Computed values

* KNaSi2O5 (space group P21/c): r2SCAN+rVV10 density 2.76 g/cm³, energy above competing phases -10 meV/atom, cohesive energy 5.66 eV/atom
* Ge2 Li1 Mn3 Te6 (space group C2/m): DFT-r2SCAN density 5.96 g/cm³, energy above competing phases 65 meV/atom, cohesive energy 3.14 eV/atom, states at Fermi level 0.27 per eV per atom
* Be1 Cr1 Li1 O8 P2 (space group P3): r2SCAN+U density 3.27 g/cm³, energy above competing phases 71 meV/atom
* C1 Hf6 I12 (space group R3̄): DFT-r2SCAN density 6.64 g/cm³, energy above competing phases 38 meV/atom, cohesive energy 4.19 eV/atom
* MoZnAl2 (space group I4/mmm): DFT-r2SCAN density 6.11 g/cm³, energy above competing phases -20 meV/atom, cohesive energy 3.87 eV/atom, states at Fermi level 0.07 per eV per atom
* Br5 Si1 Y1 (space group P2₁/m): DFT-r2SCAN density 3.31 g/cm³, energy above competing phases 76 meV/atom, cohesive energy 3.69 eV/atom
* K₆AlO₃ (potassium aluminum oxide) (space group P1̄): DFT-PBEsol density 1.36 g/cm³, energy above competing phases 41 meV/atom, states at Fermi level 0.30 per eV per atom
* RhPtSi (rhodium platinum silicide) (space group F4̄3m): DFT-r2SCAN density 12.20 g/cm³, energy above competing phases -107 meV/atom, cohesive energy 6.13 eV/atom, states at Fermi level 0.31 per eV per atom
* Sb1 Se1 (space group P2₁/m): r2SCAN+rVV10 density 5.81 g/cm³, cohesive energy 2.97 eV/atom
* Al2Ge7Se (space group I-4m2): r2SCAN+rVV10 density 4.61 g/cm³, energy above competing phases 33 meV/atom, cohesive energy 4.00 eV/atom
* AgNb₃Ru₃Te₈ (silver niobium ruthenium telluride) (space group R3): DFT-PBEsol density 8.02 g/cm³, energy above competing phases 123 meV/atom, states at Fermi level 0.63 per eV per atom
* ZnBeS₂ (zinc beryllium sulfide) (space group Pmn2₁): DFT-r2SCAN density 3.41 g/cm³, energy above competing phases 25 meV/atom, cohesive energy 3.87 eV/atom
* LaY₄Te₆ (lanthanum yttrium telluride) (space group Cmcm): r2SCAN+rVV10 density 6.11 g/cm³, energy above competing phases 21 meV/atom, cohesive energy 5.01 eV/atom, states at Fermi level 0.38 per eV per atom
* WMoS4 (space group Pmma): r2SCAN+rVV10 density 6.24 g/cm³, energy above competing phases -2 meV/atom, cohesive energy 5.41 eV/atom
* ZrPo2Te3 (space group Cmcm): r2SCAN+D4 density 6.82 g/cm³, energy above competing phases 19 meV/atom, states at Fermi level 0.04 per eV per atom
* Sr2CdBi2 (space group Cmc21): r2SCAN+rVV10 density 6.72 g/cm³, energy above competing phases -10 meV/atom, cohesive energy 2.95 eV/atom